Calculated properties

Ga1 N1 O2 Zn2(1 0 0) in Cmc2$_{1}$, orthorhombic, 4.8 Å thin film by vdW-DF3-opt1 → calculated band gap 1.6 eV
LaZrSi in P4/nmm by HSE06 hybrid DFT → calculated band gap 0.0 eV
TiTa6Nb2 in P-3m1, (10-10) surface, 8.0 Å film by GGA-PBEsol → calculated band gap 0.0 eV
InGa2Al3P6 in C2 by r2SCAN+D4 → calculated band gap 1.9 eV
As2 Cs5 Cu1(10$\bar{1}$0) in R$\bar{3}$m, rhombohedral, 8.8 Å thin film by HSE12s → calculated band gap 0.0 eV
Co1 Ru2 in P$\bar{6}$m2, hexagonal by HSE06 hybrid DFT → calculated band gap 0.0 eV
Sc1 Zn6 Zr2, (10$\bar{1}$0)-oriented film, ~13 Å thick ({11-20} of the parent hexagonal lattice), outermost Zn replaced by Li by r2SCAN meta-GGA → calculated band gap 0.0 eV
ordered Cd$_{0.2}$Zn$_{0.8}$S$_{0.4}$Se$_{0.6}$(11$\bar{2}$0) in R3m, rhombohedral, 7.9 Å thin film by optB86b-vdW → calculated band gap 1.8 eV